First-principles data

According to Boltzmann equation in r2SCAN, LiCu2AsS4 (I-42m) has a lattice thermal conductivity anisotropy ratio κ_max/κ_min at 300 K (BTE, r2SCAN) of 1.07, a minimum principal component of κph(300 K) from the BTE at the r²SCAN level of 4.66 W m-1 K-1, a mean phonon Γ/ω (r2SCAN, 300 K) of 3.7 % and a κl,avg (300 K, phonon BTE, r2SCAN) of 4.76 W m-1 K-1.

At the r2SCAN level, BaLuCuFeO5 (P4mm) shows a ΔEf of -2.41 eV per atom.

According to r2SCAN, Y3HfAs4 (Cmmm) has an average volume per atom of 23.1 A^3/atom.

According to r2SCAN, Co13Ni16 (I-43m) has a G-modulus of 65 GPa and a Young's modulus E of 177 GPa.

According to r2SCAN+U with independent particles and r2SCAN+U's gap, crednerite CuMnO2 has a spread in the absorption edge across light polarizations of 0.16 eV, an electronic contribution to the relative permittivity at the independent-particle level of 6.84 and an abs. coeff. (589 nm) of 12.54 per μm.

According to AMSET without the carriers' screening of phonons (r2SCAN's bands fitted to HSE06's, with spin-orbit coupling), chalcopyrite ZnSiAs2 has a μp at 600 K from AMSET of 130 cm2/V·s, an AMSET power factor S²σ at optimal hole doping at 600 K of 40.6 μW/(cm K²), a S (AMSET, p = 10¹⁹ cm⁻³, T = 600 K) of 358 μV K⁻¹, a p-type zT_max at 600 K for an assumed κ_lat of 0.99, a hole mobility μh at 600 K along the second-highest-mobility axis (AMSET) of 121 cm2/V·s and a polar optical phonon scattering rate of holes in the pure crystal at 600 K of 27.2 per ps.

According to HSE06, Li2MgSiS4 (Pmn2_1) has a theoretical direct band gap of 4.49 eV.

According to r2SCAN+rVV10, CdPb2Bi2 (I4/mmm) has a density of 8.74 g/cm3, a decomposition energy ΔEd (compound minus competing phases) of 221 meV per atom, a cohesive energy of the solid of 2.30 eV per atom and a DOS(EF) of 0.36 per eV per atom.